First-principles data

1. rhombohedral Cs2Ca(TeO3)2 in R-3m, rhombohedral: DFT (r2SCAN) high-frequency dielectric constant ε_∞ (r2SCAN) 3.14
2. KNaB2S4 in P-1: DFT (r2SCAN) E_form -0.89 eV atom⁻¹
3. cubic Fe3Sb in Pm-3m, cubic: DFT (r2SCAN) frozen-geometry energy gain of ferromagnetic over antiparallel order 157.0 meV per magnetic atom, change in E_AFM − E_FM per 1% volume expansion -0.17 meV per magnetic atom, volume expansion with ferromagnetically aligned spins relative to antiferromagnetically aligned spins -0.11 %, ferromagnetic moment size normalised to that in the antiparallel configuration 1.01
4. tetragonal Zr2Rh2In in P4/mbm, tetragonal: DFT (r2SCAN) E_form -0.79 eV atom⁻¹
5. tetragonal YFe2GeSi in I4mm, tetragonal: DFT (r2SCAN) shear modulus of elasticity 66 GPa, elastic modulus 168 GPa
6. orthorhombic RaTiO3 in C222_1, orthorhombic: DFT (r2SCAN) net magnetization 0.00 μB/atom
7. AuCu3-type lanthanum tristannide: DFT (r2SCAN) ρ_calc 7.43 g/cm³, E_compound − E_competing phases 3 meV per atom, cohesion energy 3.99 eV atom⁻¹, total DOS at the Fermi energy 0.71 per eV per atom
8. Tl2CdGeSe4 in I-42m: DD-r²SCANH with spin-orbit coupling minimum direct energy gap less the fundamental gap with the dielectric-dependent hybrid DD-r²SCANH 0.00 eV
9. tetragonal La2FeSb4 in P-42_1m, tetragonal: DFT (r2SCAN) average volume per atom 28.6 Å^3/atom
10. Mn2TlSbSe in I4mm: DFT (r2SCAN) net magnetization 0.00 μB/atom
11. rhombohedral TbAlS3 in R3m, rhombohedral: r²SCAN+rVV10 E_form -1.75 eV atom⁻¹
12. tetragonal SrEuTh2P4 in I-4m2, tetragonal: DFT (r2SCAN) (remark: the magnetic order is undecided) maximum local moment m_max 6.67 μ_B, volume magnetization μ_0M 0.00 T, unsigned degree of spin polarisation at E_F 0.0 %, energetic preference for ferromagnetism over the lowest-lying alternative ordering -2 meV per magnetic atom